amorphous InGaZnO4 generated with a cooling rate of 270 K/ps, O atom (bonded to 2 Ga and 1 Zn at 1.81 to 1.94 Å), defect-free, melt-quenched sample 6
functional: DFT-r2SCAN
remark: such values missed their lab check; a learned potential made the glass
¹⁷O quadrupole coupling constant (C_Q): 4.17 MHz
quadrupolar asymmetry parameter η_Q: 0.56

(101) face of alpha-cristobalite SiO2 carrying 4.9 hydroxyls per square nanometre as single silanols, surface O atom (bonded to H and Si, and to Al of the adsorbate; level with the adsorbate-free surface's top heavy atom) beside intact adsorbed AlHMe2, coverage = 0.61/nm2
functional: PBEsol ΔSCF on r²SCAN+rVV10 geometries
remark: its lab check passed, but had no case like this
O 1s XPS peak position on a binding-energy scale zeroed at the adsorbate-free surface's vacuum level and calibrated with one measured line: 539.79 eV
E_B(O 1s) − E_B(substrate O 1s): 1.85 eV